| Crystal | System | Method | Remark | Result |
|---|---|---|---|---|
| In-Zn-O in the amorphous phase (In:Zn at. ratio 1:1) | Zn atom (bonded to 4 O; 2.74 Å from the defect) at interstitial H (charge -1; as H on metal; nearest metals In at 1.8 Å, Zn at 2.3 Å, Zn at 2.7 Å, Zn at 2.9 Å and Zn at 3.0 Å) | HSE06 on r2SCAN geometries | such values missed their lab check; a learned potential made the glass; usually not the lowest form at this charge; includes a lasting rearrangement of the glass | ⁶⁷Zn NQCC (C_Q) 14.0 MHz |
| unsupported (001) nanosheet comprising 8 cationic layers of orthorhombic Pca21-ZrO2 | polar c axis, 1 O²⁻ moved from the negative face to the positive face per 1×2 surface supercell of 53 Å² | one-shot HSE06 on r2SCAN+rVV10 orbitals and geometries | not checked against measurements; the k-mesh can miss a band edge | ionisation energy of the positively polarised face 8.11 eV; ionisation energy at the polarisation's negative face 8.25 eV; electron affinity (EA) on the face with positive polarisation charge 3.60 eV; electron affinity (negative polarization face) 3.73 eV; calculated band-gap energy (counting any surface states) 4.51 eV |